Calculated properties

[r2SCAN+rVV10] Rh2FeSn (space group I4/mmm): spin magnetic moment μS on the rhodium atom = 0.43 μ_B, spin magnetic moment μS on the iron atom = 3.37 μ_B